DFT results

Ag3Cu3Sn2 (space group Pmm2)
functional: GGA-PBEsol
lattice constant a: 4.514 Å
lattice constant b: 5.760 Å
lattice constant c: 4.962 Å
density: 9.673 g/cm³
mean distance to the nearest neighbour: 2.751 Å

LiBiCl6 (space group R-3, #148)
functional: HSE06+D3(BJ)
calculated band gap: 1.78 eV

InGaAlP3 (space group Cm), -1.6% biaxial strain in the (100) plane
functional: rev-vdW-DF2
hole mass (harmonic mean over directions): 0.261 m_e

GeBiSb3S7 (space group P3m1, #156)
functional: rev-vdW-DF2
formation energy: -0.38 eV/atom

Pt2GePb (space group Pmn21, #31)
functional: PET-OMat-S (machine-learned potential)
remark: without LO-TO splitting
highest zone-center phonon frequency: 217 cm-1

Lu2YN3 (space group Immm, #71)
functional: SevenNet-0 (machine-learned potential)
formation energy: -1.86 eV/atom

CaCo6Sb3As (space group P-6m2, #187)
functional: GGA-PBE
formation energy: -0.17 eV/atom

InGaSeTe (space group P-6m2)
functional: HSE
calculated smallest direct gap: 1.039 eV

Sr2SeSO6 (space group Pm, #6)
functional: SCAN
mean electron effective mass: 0.94 m_e

ZnInAlO4 (space group Imma), +2.25% shear strain between [100] and [001]
functional: GGA-PBE
remark: doubtful
hole mass (harmonic mean over directions): 1.579 m_e

InGa2AlO6 (space group R3, #146), +1% (0001) biaxial strain, out-of-plane dimension fixed
functional: PBE+D3(BJ)
calculated smallest direct gap: 2.364 eV

Pt3PdSi4 (space group Pm, #6), [100] axis strained uniaxially by -2%
functional: SevenNet-0 (machine-learned potential)
energy relative to the unstrained cell: 1.741 meV/atom
uniaxial stress, positive in tension: -1.887 GPa